{"formula": "breakdown of CH3OH* into CH3* and OH* on an Mo(321) surface carrying a preadsorbed I layer of 6.3 atoms per nm²", "case": "cell cross-section 1.11 nm^2", "xc": "rev-vdW-DF2", "remark": "not checked against measurements", "energy of reaction with all species adsorbed separately [eV]": -1.33}
{"formula": "reaction Al(CH3CH(CH2)CH3)Cl2* → AlCl2* + CH3CH(CH2)CH3* on Al/Cu-terminated η2-CuAl(001) (axes b < c < a)", "xc": "optB88-vdW//rev-vdW-DF2", "remark": "this method puts whole depositions too far uphill", "energy of reaction with all species adsorbed separately [eV]": 0.24}
{"formula": "bare InAs(110)", "case": "etch step (*AsH)(*Cl)InCl2 → the surface without it + InCl3(g) (InCl3 leaving; once the site has reacted with 3 HCl), 1.57 nm² cell", "xc": "rev-vdW-DF2//r2SCAN+rVV10", "remark": "not checked against measurements; it's only for a move to another site", "ΔE_rxn (to adsorbed products) [eV]": 0.00}
{"formula": "amorphous hydrogenated silicon with 10 at.% hydrogen content (simulated as H12Si108)", "case": "reaction Si-Si + HBr → Si-Br + H-Si of one molecule with one Si-Si bond, d(Si–Si) = 2.29 Å for a single typical bond, attacked Si: 1 H, 3 Si, leaving Si: 4 Si at 103/113/123° to the bond", "xc": "r2SCAN+rVV10", "remark": "this method missed its lab check on reaction energies; a learned potential made the glass; other bonds change too; some cells of the glass have a lower form; the attacked bond doesn't fully break", "reaction energy relative to the gas-phase molecule and the pristine glass (negative = exothermic) [eV]": 0.83}
{"formula": "reaction Ni(iPr-amd)* → Ni(CH3CH(CH3)NC(CH3)NC(CH3)CH3)* + H* on Al-terminated Ni2Al3(10-11)", "case": "iPr-amd: N,N'-diisopropylacetamidinate", "xc": "optB88-vdW//rev-vdW-DF2", "remark": "this method puts whole depositions too far uphill", "energy of reaction with all species adsorbed separately [eV]": -0.22}
{"formula": "the reaction Mo(NH3)(PF3)3* → Mo(PF3)3* + NH3* on Mo/N-terminated β-Mo2N(001)", "xc": "optB88-vdW//rev-vdW-DF2", "remark": "this method puts whole depositions too far uphill; the program warned about an electronic state", "energy of reaction with all species adsorbed separately [eV]": -0.40}
{"formula": "bond scission in adsorbed SiCl2N(CH3)2 yielding SiClN(CH3)2* + Cl* on the Ni/Si termination of NiSi(010) (Miller indices for b < a < c)", "xc": "r2SCAN+rVV10//rev-vdW-DF2", "remark": "not checked against measurements", "energy of reaction with all species adsorbed separately [eV]": -0.96}
{"formula": "amorphous Si4O5N2 network", "case": "reaction Si-N + HBr → Si-Br + H-N of one molecule with one Si-N bond, average of 3 typical bonds", "xc": "r2SCAN on r2SCAN+rVV10 geometries", "remark": "the same calculation in r2SCAN+rVV10 missed its lab check on reaction energies; a learned potential made the glass; many such bonds gave no path; at some sites the attacked bond doesn't fully break", "reaction energy relative to the gas-phase molecule and the pristine glass (negative = exothermic) [eV]": 1.63}
{"formula": "surface reaction N2O(ads) → N2(ads) + O(ads) on Ir(111) precovered with 1.9 ethylcyclopentadienyl groups per nm²", "case": "cell cross-section 1.61 nm^2", "xc": "RPBE//rev-vdW-DF2", "remark": "not checked against measurements", "energy of reaction with all species adsorbed separately [eV]": -1.75}
{"formula": "surface reaction CHCHCCHCHCO_ads → CHCHCCHCH_ads + CO_ads over Rh(100)", "xc": "optB88-vdW//rev-vdW-DF2", "remark": "not checked against measurements", "energy of reaction with all species adsorbed separately [eV]": -0.61}
{"formula": "(10-10)-oriented beta-Si3N4 with surface concentrations of 4.5 NH2/nm2 and 4.5 NH/nm2", "case": "reaction N-H* + WF6 → N-WF5* + HF (first ligand exchange), slab area 1.32 nm² per cell", "xc": "HSE06-D3(BJ)//r2SCAN+rVV10", "remark": "not checked against measurements; other bonds change too", "reaction energy from separated reactants to separated products [eV]": -1.10, "pre-desorption reaction energy E_rxn (vs. separated reactants) [eV]": -1.63, "desorption energy E_des of the gaseous product [eV]": 0.54}
{"formula": "Si2H6(ads) → SiH3SiH2(ads) + H(ads) on Ni-terminated δ-Ni2Si(100) (axes b < a < c), Cl-precovered at 5.7 nm⁻²", "case": "cell cross-section 1.05 nm^2", "xc": "rev-vdW-DF2", "remark": "not checked against measurements; the layer rearranges into a higher form than its reference, and a lower one may exist; it may split as it lands; an adsorbate has partly split", "energy of reaction with all species adsorbed separately [eV]": -0.53}
{"formula": "Al–ligand bond scission in adsorbed Al(CH3CH(CH2)CH3)3Cl yielding surface-bound Al(CH3CH(CH2)CH3)2Cl and CH3CH(CH2)CH3 fragments on Al/Ru-terminated RuAl(110)", "xc": "RPBE//rev-vdW-DF2", "remark": "this method puts whole depositions too far uphill", "energy of reaction with all species adsorbed separately [eV]": -1.07}
{"formula": "InF3(01-12)", "case": "ligand transfer F* + AlCl2(CH3) → Cl* + AlFCl(CH3), which hands Cl to a top In atom (originally bonded to 6 F), 1.17 nm² cell", "xc": "r2SCAN+rVV10", "remark": "not checked against measurements; the path is probably at a poor site", "reaction energy from the separated reactants to the separated products [eV]": -0.56, "energy of the adsorbed product state with respect to the separated reactants [eV]": -2.06, "desorption energy (E_des) of the gas-phase product [eV]": 1.51}
{"formula": "H-terminated 4H-SiC(000-1), one H per top C atom", "case": "etch step (*Si)3CH + I(g) → (*Si)3C• + HI(g) (I• taking H), 0.98 nm^2 surface supercell", "xc": "HSE06-D3(BJ)//r2SCAN+rVV10", "remark": "not checked against measurements; on the hexagonally stacked one of this polytype's two terraces; without the halogen atom's spin-orbit coupling", "reaction energy from the separated reactants to the separated products [eV]": 1.07}
{"formula": "reaction Hf(NH3)(Cp)* → Hf(Cp)* + NH3* on Hf/N-terminated HfN(100)", "xc": "r2SCAN+rVV10//rev-vdW-DF2", "remark": "this method puts whole depositions too far uphill", "energy of reaction with all species adsorbed separately [eV]": -0.40}
{"formula": "adsorbate-free Ge(001)-(2×1)", "case": "reaction GeH4(g) → GeH3* + H* (dissociative adsorption; GeH3 goes to the B atom and H to the Ge atom) at the two atoms of one dimer (bare Ge and bare B), periodic surface cell, 2.56 nm²", "xc": "HSE06-D3(BJ)//r2SCAN+rVV10", "remark": "not checked against measurements; one fragment hasn't reached its own site; other bonds change too", "reaction energy ΔE, separated reactants → product [eV]": -1.31}
{"formula": "reaction cyclo[C(CH)CCHCHCH]* → cyclo[CCCHCHCH]* + CH* on Si-terminated ZrSi2(021) (axes c < a < b)", "xc": "r2SCAN+rVV10//rev-vdW-DF2", "remark": "not checked against measurements", "energy of reaction with all species adsorbed separately [eV]": 0.04}
{"formula": "the reaction SiF3N(CH3)2* → N(CH3)2* + SiF3* on Co/Si-terminated CoSi2(110)", "xc": "r2SCAN+rVV10//rev-vdW-DF2", "remark": "not checked against measurements", "energy of reaction with all species adsorbed separately [eV]": -0.88}
{"formula": "loss of the acetylacetonate ligand from Al(acac)(CH3)2* giving Al(CH3)2* + acac* on Cu(111)", "case": "acac: acetylacetonate", "xc": "RPBE//rev-vdW-DF2", "remark": "this method puts whole depositions too far uphill", "energy of reaction with all species adsorbed separately [eV]": 1.97}
{"formula": "elementary step COH* → OH* + C* on the Al/Cu-terminated (101) surface of θ-CuAl2", "xc": "r2SCAN+rVV10//rev-vdW-DF2", "remark": "not checked against measurements; the surface itself rearranges", "energy of reaction with all species adsorbed separately [eV]": -1.74}
{"formula": "AlN(10-10) passivated with one NH2 group per top-layer Al and one H atom per top-layer N", "case": "reaction N-H* + N-Al(NH2)2* → (N)2Al(NH2)* + NH3 (condensation; following N-H* + AlMe3 → N-AlMe2* + CH4 and then N-AlMe2* + NH3 → N-AlMe(NH2)* + CH4 and then N-AlMe(NH2)* + NH3 → N-Al(NH2)2* + CH4; the grafted Al is bonded to one N and one NH2 of the surface), slab area 0.93 nm² per cell", "xc": "RPBE//r2SCAN+rVV10", "remark": "not checked against measurements; may be largely strain", "reaction energy ΔE with the products at infinite separation [eV]": 1.73, "ΔE_rxn to the adsorbed products, prior to product desorption [eV]": 0.26, "desorption energy E_des of the gaseous product [eV]": 1.47}
{"formula": "ring opening of adsorbed cyclo[CH(O)CHCHCHCH] to CHCHCHCHCHO* on Pt(111)", "xc": "r2SCAN+rVV10//rev-vdW-DF2", "remark": "not checked against measurements", "energy of reaction with all species adsorbed separately [eV]": -0.13}
{"formula": "surface step SiH3CH3* → CH3* + SiH3* on Si-terminated tetragonal WSi2(112) with a preadsorbed Si coverage of 14.5 nm⁻²", "case": "cell cross-section 1.24 nm^2", "xc": "r2SCAN+rVV10//rev-vdW-DF2", "remark": "not checked against measurements; the surface itself rearranges; the layer rearranges into a lower form than its reference; an adsorbed state may be short-lived; the search may have missed a lower arrangement of the layer", "energy of reaction with all species adsorbed separately [eV]": -1.52}